Simulation summary

formula  symmetry  system  functional  remark  result
Au4Cu intermetallic  R-3m, rhombohedral  (10-11) surface, 5.0 Å thick  DFT-r2SCAN  -  work function φ 5.1 eV
BiI3-type VBr3  -  -  rev-vdW-DF2  -  net spin moment 0.5 μB per atom
Tl2TiF6  P-3m1  (11-20) surface, 8.8 Å film  DFT-PBEsol  -  valence band maximum below the vacuum level 7.7 eV
Zn2SiO4  I-42d  neutral Li interstitial, 28-atom cell, from the pure elements  DFT-r2SCAN  doubtful: it includes the strain energy of another functional's geometry  E_form 1.2 eV